Computed values

With DFT (PBEsol), we obtain for Ga2CS in R3m a c-axis lattice parameter of 18.27 Å. Calculations on a B dopant on a N site in strontium nitride (Sr2N) in R-3m (25% B) with DFT (PBEsol) (remark: doubtful) yield a c-axis lattice parameter of 20.50 Å.